Simulation summary

triclinic MgIn2Se2Te2 in No. 1 by r2SCAN+D4 → mean atomic volume 31.9 Å³/atom
Al2B3P4As in R3m by r²SCAN → mean atomic volume 15.5 Å³/atom